Simulation summary

1. TaN (space group #109), absolute temperature 300 K: r2SCAN lattice thermal conductivity κ$_{L}$ 560 W/m-K, k$_{L}$ (no isotope scattering) 560 W/m-K, polycrystalline lattice thermal conductivity (100 nm grain size) 75 W/m-K, lattice thermal diffusivity (D$_{lat}$) 190 mm²/s, isochoric heat capacity per unit volume 2.88 MJ/(m³ K), heat-capacity-weighted anharmonic linewidth (% of frequency) 0.052; vs experimental value: TaN (hexagonal): thermal conductivity = 8.79 W/(m K)
2. MgS (space group #186), absolute temperature 300 K: r2SCAN lattice thermal conductivity κ$_{L}$ 29 W/m-K, k$_{L}$ (no isotope scattering) 31 W/m-K, polycrystalline lattice thermal conductivity (100 nm grain size) 16 W/m-K, lattice thermal diffusivity (D$_{lat}$) 18 mm²/s, isochoric heat capacity per unit volume 1.60 MJ/(m³ K), heat-capacity-weighted anharmonic linewidth (% of frequency) 0.64
3. KNa$_{2}$AuO$_{2}$ (space group #58), absolute temperature 300 K: r2SCAN phononic part of the thermal conductivity for heat flow along the crystallographic a axis 2.4 W/m-K, κ$_{ph}$ ∥ b 2.0 W/m-K, lattice part of the thermal conductivity along c 2.4 W/m-K
4. hexagonal ZnIn2S4 (space group P-3m1), at 300 K: r²SCAN+rVV10 phononic part of the thermal conductivity for heat flow along the crystallographic a axis 5.7 W/m-K, κ$_{ph}$ ∥ b 5.7 W/m-K, lattice part of the thermal conductivity along c 0.81 W/m-K
5. LaGaIrO$_{6}$ (space group #163), absolute temperature 300 K: r2SCAN phononic part of the thermal conductivity for heat flow along the crystallographic a axis 3.8 W/m-K, κ$_{ph}$ ∥ b 3.8 W/m-K, lattice part of the thermal conductivity along c 3.3 W/m-K
6. Ba3Fe3NbSi2O14 (space group P321), at 300 K: r²SCAN+U lattice thermal conductivity κ$_{L}$ 2.0 W/m-K, k$_{L}$ (no isotope scattering) 2.1 W/m-K, polycrystalline lattice thermal conductivity (100 nm grain size) 1.7 W/m-K, lattice thermal diffusivity (D$_{lat}$) 0.96 mm²/s, isochoric heat capacity per unit volume 2.13 MJ/(m³ K), heat-capacity-weighted anharmonic linewidth (% of frequency) 3.2
7. Ba$_{2}$GeSe$_{4}$ (space group #40), absolute temperature 600 K: r²SCAN+rVV10 phononic part of the thermal conductivity for heat flow along the crystallographic a axis 0.34 W/m-K, κ$_{ph}$ ∥ b 0.31 W/m-K, lattice part of the thermal conductivity along c 0.35 W/m-K
8. AgCrSnS4 (space group Imma), at 600 K: r2SCAN phononic part of the thermal conductivity for heat flow along the crystallographic a axis 1.9 W/m-K, κ$_{ph}$ ∥ b 1.9 W/m-K, lattice part of the thermal conductivity along c 1.7 W/m-K